r²SCAN+D3(BJ) gives AuGaSTe (R3m, rhombohedral) a computed band gap of 0.00 eV. PBEsol predicts that Ca2HfFeO6 (Fm-3m, cubic) has a magnetic moment of 0.20 μB/atom. PBEsol predicts that TaCo4Al5 (P4/mmm, tetragonal) (+1% biaxial strain in the (001) plane) has a volume of 12.4 Å³/atom. PBEsol gives As2O3 (P-421c) an elastic Debye temperature of 227.3 K. Experimentally, As2O3 (phase not stated) has a Debye temperature of 140 K (calorimetric).